Calculated properties

compound; space group; case; functional; calculated band-gap energy [eV]; measured
CdCl2; P-4m2; sheet, 1 layer; PBE0@PBE; 5.9; bulk CdCl2 (phase not stated): band gap = 6.7 eV (35 K, approximate, onset of interband transition above exciton peak, reflectance)
Al₅As₇Ga₃P; No. 8; -; HSE06@PBE; 2.0; -